{"compound": "CoNi2Al2", "space_group": "R-3m", "system": "(10-11) surface, 9.1 Å film", "method": "HSE06", "theoretical band gap [eV]": 0.0}
{"compound": "IrGe4", "space_group": "P3121", "system": "Au substituting for Ir, 1 in 6", "method": "AM05", "density of states within about 0.4 eV of the Fermi level [states/eV per atom]": 0.232}
{"compound": "hexagonal LaH3O3", "space_group": "P63/m", "method": "evGW0@r²SCAN", "theoretical band gap [eV]": 6.1}
{"compound": "Sc2Zn2Sn", "space_group": "P4/mbm", "system": "neutral Sc vacancy, 30-atom cell, from the pure elements", "method": "mBEEF", "remark": "doubtful: it includes the strain energy of another functional's geometry", "formation energy [eV]": 2.9}